Computed values

γ-Si3N4 by CHGNet 0.3.0 (machine-learned potential) => energy relative to the I-43d structure 73.13 meV/atom